Fe₃In (Pm-3m); r2SCAN meta-GGA; shear modulus G: 37 GPa; Young's modulus: 101 GPa
In₃B₄ (C2/m); DFT (PBEsol); volume per atom: 16 Å3/atom